First-principles data

r2SCAN on r2SCAN+rVV10 geometries gives an N atom (bonded to H, and to N of the surface; accepting 2 H bonds from N) of intact adsorbed NH on β-Si3N4(0001) surface with 6.0 NH2 and 6.0 NH groups per nm² (adsorbed at an areal density of 0.67/nm²) (remark: at best metastable, as a reacted form is lower) a net Bader charge of the nitrogen atom in the ground state of -0.84 e, a q_Bader(N) with the core hole (hole charge included) of -0.77 e and an adsorbate's uptake of Bader electrons in response to core ionisation (overstates the charge transfer) of 0.61.